First-principles data

| Crystal | Symmetry | System | Functional | E − E(R3m order, 43% unlike pairs) [meV/atom] |
|---|---|---|---|---|
| MgHg2Zn2Te5 | R3m | R3m order with 21% unlike pairs | GGA-PBEsol | 0.098 |
| Al2Ga2BP5 | R3m | R3m order with 0% unlike pairs | r²SCAN | 0.583 |
| Hg3Zn4Te7 | R3m | R3m order with 14% unlike pairs | r²SCAN | 0.236 |